Calculated properties

F-covered AlN(0001) (3 F per 4 topmost Al), surface Al atom (bonded to 3 N; 2.1 Å below the adsorbate-free surface's top heavy atom) beside intact adsorbed GaMe3, at a coverage of 1.00/nm² / HSE06 ΔSCF on r2SCAN+rVV10 geometries (remark: its lab check passed, but had no case like this; the slab has an unscreened polarization field; the slab's own field lowers the top's lines by roughly 0.55 eV against the substrate's; at best metastable, as a reacted form is lower; a bond of the surface opens) / core-level Al 2p3/2 binding-energy shift (relative to the substrate's own line): 0.78 eV